With WC+U, we obtain for Ag2MnSeO6 in R3 (parallel spins) a net spin moment of 0.30 μ_B/atom.
Calculations on VHfCN in R3m (uniaxial [1-100] strain of -1.5%) with PET-MAD-S 1.6 (machine-learned potential) yield an E_strained − E_unstrained of 2.816 meV per atom and a uniaxial stress (+ tensile, − compressive) of -5.785 GPa.
Calculations on the lead ruthenium oxide PbRuO3 in Pnma (P = 2 GPa) with PBEsol+DMFT yield a maximum dynamically screened moment of a d shell in the paramagnetic state of 0.850 μ_B, a largest instantaneous d-shell moment m_inst of 1.692 μ_B and a quasiparticle mass enhancement 1/Z of 1.923.
With DFT-PBEsol, we obtain for Ag3HfCl7 in Cm a cell volume per atom of 25.4 A^3/atom.